Calculated properties

Compound & Symmetry & Case & Method & Remark & Result \\
\hline
Hf$_{2}$Zn$_{2}$Ga & P4/mbm & - & r2SCAN & - & density of states within about 0.2 eV of the Fermi energy 0.407 states/eV per atom \\
GaAlAs$_{2}$ & P-3m1 & (11-20) face, 5.6 Å film & LDA & doubtful: the cell's symmetry or starting geometry may have kept it from a lower structure & density of states within about 0.2 eV of the Fermi energy 0.498 states/eV per atom \\
YNiSiN & P4/nmm & (100) surface, 3.6 Å film & PBEsol & - & density of states within about 0.2 eV of the Fermi energy 0.288 states/eV per atom \\
Ba$_{3}$Ga$_{4}$Si$_{2}$ & C2/m & - & PBEsol & - & density of states within about 0.2 eV of the Fermi energy 0.509 states/eV per atom; arithmetic mean of the Voigt and Reuss shear moduli 38.53 GPa; Young's modulus (Voigt–Reuss–Hill average) 91.89 GPa; Hill-averaged Poisson ratio 0.192; polycrystalline longitudinal elastic wave velocity v$_{l}$ 4.410 km/s; v$_{t}$ (polycrystal) 2.722 km/s \\
Ag$_{8}$Cu & P-1 & (001) face, 12.2 Å film & HSE06 & - & density of states within about 0.2 eV of the Fermi energy 0.225 states/eV per atom \\
Sc$_{2}$In$_{2}$S & R-3m & - & r2SCAN & - & density of states within about 0.2 eV of the Fermi energy 0.602 states/eV per atom \\
La$_{2}$FeCoCGe$_{2}$ & Cm & - & r2SCAN & - & density of states within about 0.2 eV of the Fermi energy 0.563 states/eV per atom \\
MgLaYAg & P4mm & - & PBEsol & - & density of states within about 0.2 eV of the Fermi energy 1.004 states/eV per atom; average Fermi velocity 2.589 10⁵ m/s \\
Ti$_{2}$GaC & R3m & (11-20) face, 7.6 Å film & optB88-vdW & - & density of states within about 0.2 eV of the Fermi energy 0.849 states/eV per atom \\
Zr$_{2}$S$_{3}$ & R-3 & - & vdW-DF3-opt2 & - & density of states within about 0.2 eV of the Fermi energy 0.452 states/eV per atom \\
ZrTe$_{2}$ & C2/m & (010) face, 7.7 Å film & vdW-DF3-opt1 & - & density of states within about 0.2 eV of the Fermi energy 0.613 states/eV per atom \\
AuCu$_{2}$Zn & Pmm2 & (110) face, 6.5 Å film & r2SCAN & doubtful & density of states within about 0.2 eV of the Fermi energy 0.361 states/eV per atom \\
MgHfZrAg & - & thin (110)-oriented layer, about 9 Å thick, with Au for the outermost Ag & r2SCAN & - & density of states within about 0.2 eV of the Fermi energy 0.811 states/eV per atom \\
V$_{2}$WFe & Fm-3m & (110) face, 10.4 Å film & r²SCAN+rVV10 & doubtful & density of states within about 0.2 eV of the Fermi energy 0.662 states/eV per atom; spin polarization P close to the Fermi level -3.95 %; largest atomic spin magnetic moment 2.745 Bohr magnetons \\
Ba$_{3}$Pd$_{7}$In$_{2}$ & C2/m & (100) face, 9.4 Å film & PBEsol & - & density of states within about 0.2 eV of the Fermi energy 0.490 states/eV per atom \\
CaMgAu$_{2}$ & R-3m & (10-10) face, 9.4 Å film & HSE06 & - & density of states within about 0.2 eV of the Fermi energy 0.342 states/eV per atom \\